{"compound": "iron trigallide (001) deposited on magnesium oxide (100)", "method": "r2SCAN+rVV10 with HSE06 band edges", "valence band lineup (FeGa3 measured from MgO) [eV]": 3.11, "conduction band lineup (FeGa3 measured from MgO) [eV]": -2.67}
{"compound": "crystalline NbW/a-Al2O3 interface, interfacial oxygen 7 nm⁻²", "method": "r2SCAN with HSE06 band edges", "remark": "a learned potential made the glass; doubtful", "barrier height ΦBp [eV]": 3.671}